First-principles data

non-crystalline InGaZnO4, O atom (neighbours Ga at 1.93 Å (which has 4 O), Ga at 1.99 Å (5 O), Zn at 2.11 Å (5 O), In at 2.17 Å (3 O); 3.02 Å from the defect) at an O vacancy holding one H (charge 0; as H on metal; the missing O was bonded to 1 In and 3 Zn; nearest metals In at 1.6 Å, Zn at 2.2 Å, Zn at 2.3 Å, Zn at 3.0 Å and In at 3.2 Å) / r2SCAN (remark: a learned potential made the glass; it may ionize in a larger cell; this form is never the stable one in HSE06) / integrated s spin density within the atom's PAW sphere 0.005 electrons / p spin population ρp inside the atom's PAW sphere 0.039 electrons